Simulation summary

According to r2SCAN+rVV10, a loss peak (mostly the symmetric N-H stretch of NH2 bonded to two Hf) in the infrared difference spectrum (after less before, reacting groups only, field normal to the surface, 20 cm-1 line width) of the step N-H* + SiMe3(NMe2) → N-SiMe3* + HNMe2 on aminated monoclinic HfO2(001) with surface densities of 3.8 bridging NH2/nm² and 3.8 bridging OH/nm² (supercell cross-section 1.1 nm²) (remark: such values missed their lab check in r2SCAN+rVV10; the product may have lower forms) has a harmonic normal-mode frequency of 3474 1/cm.